Computed values

According to RPBE//r²SCAN+rVV10, the reaction HF(g) → F(surface) + 1/2 H2(g) on Ir(111) surface carrying 1.3 adsorbed fluorine atoms per nm², with no termination before adsorption (cell area 0.76 nm²) (remark: r2SCAN+rVV10 missed its lab check) has a mean energy of reaction for building up this coverage from zero of 0.50 eV.